Calculated properties

Task: estimate the r2SCAN+U+rVV10 result for Cs5FeO4 (P2_1/c).
Answer: bulk over shear modulus 2.88, longitudinal sound speed 2.80 km/s, transverse sound speed 1.36 km/s, mean sound speed 1.53 km/s, Debye temperature 155 K and minimum lattice thermal conductivity 0.35 W/(m K)

Q: What does r2SCAN meta-GGA give for ScAg2Zn6 (Immm)?
A: The energy of formation is -0.11 eV/atom.